crystal, case, method, remark, harm. freq. [cm^-1]
hydroxylated (101) face of α-cristobalite SiO2 with 4.9 OH nm⁻² present as single silanols, "band of the bend of OH bonded to Hf (mixed with the torsion of OH bonded to Si; one mode per cell) at the reacting site after the step Hf-O-H* + HfCl4 → Hf-O-HfCl3* + HCl (earlier: HfCl4 binds at O-H and loses Cl as HCl, then H2O replaces the grafted group's Cl with OH, releasing HCl (three times)), 1.6 nm² cell", PBEsol, such values missed their lab check in r2SCAN+rVV10; the product may have lower forms, 490